| Compound | Symmetry | Method | Remark | Energy of mixing from Al2TeSe4 and Ga2TeSe4 in the I4/m structure [meV/atom] |
|---|---|---|---|---|
| tetragonal AlGaTeSe4 | No. 82 | LDA | doubtful: it includes the strain energy of another functional's geometry | 1.364 |